Simulation summary

- W₃V₂TaC₃ (#156): PET-OMat-S (machine-learned potential) lowest optical phonon at the zone centre (negative if imaginary) 48.50 cm⁻¹
- InAgAuCu (#119), fixed PdAuAgIn cell: r²SCAN mean distance to the nearest neighbour 2.874 Å, mean distance from the Cu site to its 12 nearest neighbours 2.912 Å